formula	symmetry	case	method	work function φ [eV]
HfFe4Al8	I4/mmm	(101) surface, ending in Al over Al and Fe2Al2	r²SCAN	4.21
FeNb4P(100)	P4/mcc	half a plane of P termination above Nb	r²SCAN	4.12
AgBa8N2(001)	C2/m	Ag termination above 3 Ba	r2SCAN+rVV10	2.77
Pd13B2(103)	P-1	Pd13B2 termination above Pd13B2	r²SCAN	5.07
Cu3Pt2La(110)	Cmmm	LaPt termination above Cu	r²SCAN	3.63
Ba2Pd5Ge4	Cmce	(021) surface, ending in Pd over 4 Ge	r²SCAN	3.80
Ca5Ir3O12	P-62m	(11-20) surface, ending in 2 Ca over 2 O and O	r²SCAN	2.42
Sc3As2Te	P63/mmc	(0001) surface, ending in half a plane of Te over Sc	r²SCAN	4.57
half-Heusler BiNiY(100)	-	Ni termination above YBi	r²SCAN	3.42
CoFe3(001)	P4/mmm	FeCo termination above 2 Fe	r²SCAN	3.74
Cu2GdSi2(101)	I4/mmm	half a plane of Gd termination above Cu	r²SCAN	3.18
Bi2Ba5P(100)	C2/c	Ba termination above Ba and Bi	r2SCAN+rVV10	2.30
Ir2NbTi(001)	P4/mmm	Ir termination above Ti	r²SCAN	4.65
Sc3C(01-12)	R-3m	Sc termination above ScC	r²SCAN	2.77
rock-salt SnAs	Fm-3m	(110) surface, ending in half a plane of SnAs over SnAs	r²SCAN	4.41
Cu6Ge(0001)	R-3m	Ge termination above Cu	r²SCAN	4.92